Ba3PdO in Pnma, no. 62 by r2SCAN+rVV10 => volumetric mass density 6.05 g/cm³, energy relative to competing phases 30 meV atom⁻¹, cohesive energy Ec 4.15 eV/atom, density of states at the Fermi energy 0.53 per eV per atom
Rb2ZrO2S in Cmcm, no. 63 by r2SCAN+rVV10 => volumetric mass density 3.99 g/cm³, cohesive energy Ec 5.20 eV/atom
SmInO3 in R-3, no. 148 by PBEsol => volumetric mass density 7.37 g/cm³
KNa2Sb in Fm-3m, no. 225 by r²SCAN => volumetric mass density 2.99 g/cm³, energy relative to competing phases -6 meV atom⁻¹, cohesive energy Ec 1.98 eV/atom